Zn2MnSbO6 (P2_1/m, monoclinic) was studied in r2SCAN+U, where its b-axis electron effective mass equals 0.79 mₑ and its electron effective mass along a equals 3.2 mₑ.
Within r²SCAN, Ba4IrGa3 (Pmm2, orthorhombic) is found to have a Ba 5d contribution to N(E_F) in states per eV per Ba atom of 0.71, an Ir 5d contribution to N(E_F) in states per eV per Ir atom of 0.47, a Ga 4s contribution to N(E_F) in states per eV per Ga atom of 0.024 and a Ga 4p contribution to N(E_F) in states per eV per Ga atom of 0.78.
PbPtO2 (Imma) was studied in HSE06, where its calculated bandgap energy equals 0.88 eV.
La3Rh4Si2 (C2/m) was studied in r²SCAN, where its n(Si 3p) per atom summed over filled states equals 2.7 and its occupied Si 3p band center relative to the Fermi level equals -3.29 eV.
LiBF4·H2O (Pnna, orthorhombic) was studied in r²SCAN, where its E(VB) − E(VB−1) equals 0.00 eV.
MgRuIrSb (F-43m) was studied in r²SCAN, where its calculated bandgap energy equals 0.00 eV.
Within r²SCAN, Mg2Co3Si (R-3m) is found to have a density of states at the Fermi level of 0.56 per eV per atom.
Within r²SCAN, Zr2Ti2In3 (Cmmm, orthorhombic) is found to have a plasma frequency of 2.61 eV, a root-mean-square Fermi velocity of 3.32 ×10⁵ m/s, a figure of merit ρ_0λ of 26.0 ×10⁻¹⁶ Ω m², an ω_p,min of 1.72 eV, a maximum plasma frequency of 2.99 eV and a resistivity scaling figure of merit ρλ for the best axis of 18.5 ×10⁻¹⁶ Ω m².
Sc2Te3 (scandium(III) telluride) (Fddd, orthorhombic) was studied in r2SCAN+rVV10, where its stiffness matrix element C11 equals 71.4 GPa, its stiffness matrix element C12 equals 20.6 GPa, its stiffness matrix element C13 equals 27.0 GPa, its stiffness matrix element C22 equals 91.2 GPa, its stiffness matrix element C23 equals 16.7 GPa and its stiffness matrix element C33 equals 83.0 GPa.
NaScSn2F8 (P-1) was studied in r2SCAN+rVV10, where its m_h at 8° to [001] equals 1.8 mₑ, its hole effective mass m_h* at 5° to the [1−10] axis equals 3.5 mₑ and its hole effective mass m_h* at 19° to the [11−1] axis equals 9.2 mₑ.
Zr3Ti2Zn (P4/mmm, tetragonal) was studied in r²SCAN, where its ΔE_f equals -0.07 eV atom⁻¹.
Within r²SCAN, Na4CeNp3S8 (R-3m, rhombohedral) is found to have an absolute local spin moment on Ce including SOC of 0.99 μ_B, an absolute local spin moment on Np including SOC of 3.52 μ_B and a total spin magnetization with SOC of 12.61 μB per formula unit.
Within HSE06, TaHSe2 (R3m) is found to have a calculated bandgap energy of 2.30 eV.
KAgHgBr6 (P1, triclinic) was studied in r2SCAN+rVV10, where its mean Bader basin volume V_Bader of K equals 23.0 Å3, its mean Bader basin volume V_Bader of Ag equals 24.3 Å3, its mean Bader basin volume V_Bader of Hg equals 23.6 Å3 and its mean Bader basin volume V_Bader of Br equals 34.6 Å3.
C14H14O3S (P-1, triclinic) was studied in r2SCAN+rVV10, where its d_NN(C–H) equals 1.08 Å, its d_NN(C–O) equals 1.23 Å, its minimum C–C interatomic distance equals 1.36 Å and its d_NN(O–S) equals 1.45 Å.
Ag4P2S7 (C2/c, monoclinic) was studied in r²SCAN, where its ratio of bulk modulus to shear modulus equals 2.37, its longitudinal sound velocity equals 3.55 km s⁻¹, its transverse elastic wave velocity v_t equals 1.84 km s⁻¹, its mean sound speed equals 2.06 km s⁻¹, its T_Debye equals 221 K and its amorphous limit of the lattice thermal conductivity equals 0.52 W/(m K).
Within r2SCAN+rVV10, RbTlRhCl6 (P312, trigonal) is found to have a n(Rb 4p) per atom summed over filled states of 6.0, an occupied Rb 4p band centre relative to the VBM of -10.17 eV, a n(Tl 6s) per atom summed over filled states of 1.6, an occupied Tl 6s band centre relative to the VBM of -4.36 eV, a n(Tl 6p) per atom summed over filled states of 1.0 and a n(Rh 4d) per atom summed over filled states of 7.5.
Within r²SCAN, W2MnB2 (P4/mbm, tetragonal) is found to have a ΔE_f of -0.43 eV atom⁻¹.
Within r2SCAN+rVV10, VS2 (vanadium disulfide) (Fmm2, orthorhombic) is found to have a mean Bader effective charge Q_B of V of 1.51 e and a mean Bader effective charge Q_B of S of -0.76 e.
Within r²SCAN, Hf4PtAg (P4/mmm, tetragonal) is found to have an electric field gradient V_zz at Ag of -6.69 ×10²¹ V/m² and an asymmetry parameter of the electric field gradient at Ag of 0.00.
Within r2SCAN+rVV10, HgCd2SeS2 (Cmc21) is found to have a n(Hg 5d) per atom summed over filled states of 10, an occupied Hg 5d band centre relative to the VBM of -6.21 eV, a n(Cd 4d) per atom summed over filled states of 10, an occupied Cd 4d band centre relative to the VBM of -7.86 eV, a n(Se 4p) per atom summed over filled states of 5.1 and an occupied Se 4p band centre relative to the VBM of -1.98 eV.
LaY2ScSb4 (P2/m, monoclinic) was studied in r2SCAN+rVV10, where its n(Sb 5s) per atom summed over filled states equals 1.5, its occupied Sb 5s band center relative to the Fermi level equals -8.96 eV, its n(Sb 5p) per atom summed over filled states equals 3.9 and its occupied Sb 5p band center relative to the Fermi level equals -2.14 eV.
Ag2SnF8 (C2/m, monoclinic) was studied in r²SCAN, where its bandgap pressure coefficient α_P equals -28.2 meV/GPa, its calculated change in band gap per unit volumetric strain equals 1.14 eV, its calculated change in the smallest direct energy gap per unit volumetric strain equals 1.16 eV, its logarithmic derivative of the magnetic moment with respect to volume equals 0.13 and its K equals 40.4 GPa.
Within r2SCAN+U, Fe5Sb(PO4)6 (P1, triclinic) is found to have a ΔE_f of -2.16 eV atom⁻¹.
GdYH2Br4 (P-6m2) was studied in r2SCAN+rVV10, where its paramagnetic Curie temperature θ_p equals -18 K.
PdN2O2 (R-3m) was studied in r2SCAN+rVV10, where its mean Bader basin volume V_Bader of Pd equals 11.8 Å3, its mean Bader basin volume V_Bader of N equals 14.8 Å3 and its mean Bader basin volume V_Bader of O equals 12.3 Å3.
Within r2SCAN+rVV10 shifted to the HSE06 gap, Nb2AsS10 (P2_12_12, orthorhombic) is found to have a static index of refraction (electronic only) of 2.49, an electronic part of the relative permittivity (ε_el) of 6.19, a refractive index at 589 nm of 2.79, a birefringence in the long-wavelength limit of 0.272, a 589 nm birefringence of 0.471 and an optical absorption edge at 1 μm⁻¹ (direct transitions only) of 2.09 eV.
Sr2Mg4AgAu3 (P-4m2) was studied in r²SCAN, where its mean Bader effective charge Q_B of Sr equals 1.40 e, its mean Bader effective charge Q_B of Mg equals 1.43 e, its mean Bader effective charge Q_B of Ag equals -1.31 e and its mean Bader effective charge Q_B of Au equals -2.41 e.
Ca2ScRh7As3 (I-4m2, tetragonal) was studied in r²SCAN, where its CIELAB lightness L* equals 79, its CIELAB red-green coordinate a* equals 3, its CIELAB b* equals 1 and its C* (CIELAB color) equals 3.
Within r2SCAN+U, LiMn2O4 (C2/m) is found to have a ratio of bulk modulus to shear modulus of 1.98, a longitudinal sound velocity of 7.21 km s⁻¹, a transverse elastic wave velocity v_t of 3.96 km s⁻¹, a mean sound speed of 4.41 km s⁻¹, a T_Debye of 608 K and an amorphous limit of the lattice thermal conductivity of 1.8 W/(m K).
Within r2SCAN + SOC, YFe2Co9 (P4/mbm, tetragonal) is found to have a magnetic anisotropy constant K of -0.57 MJ/m³, an E_MCA of -0.048 meV per magnetic atom and a total spin magnetisation (μ₀M_spin) of 1.65 T.
6H-perovskite Ba3GdRu2O9 was studied in r²SCAN, where its electric field gradient V_zz at Gd equals -1.15 ×10²¹ V/m², its asymmetry parameter of the electric field gradient at Gd equals 0.12, its size of the Gd NMR quadrupolar coupling C_Q equals 35.2 MHz, its highest zero-field quadrupole resonance frequency of the Gd nuclei equals 17.7 MHz, its electric field gradient V_zz at Ru equals -9.73 ×10²¹ V/m² and its asymmetry parameter of the electric field gradient at Ru equals 0.06.